DFT results

- additional aluminum atom in the amorphous Hf41Si11N48 matrix, initially placed in the largest voids and relaxed, averaged over sites: RPBE on r2SCAN geometries (remark: not checked against measurements; a learned potential made the glass) formation energy in the Al-rich limit (bulk Al reference) 0.70 eV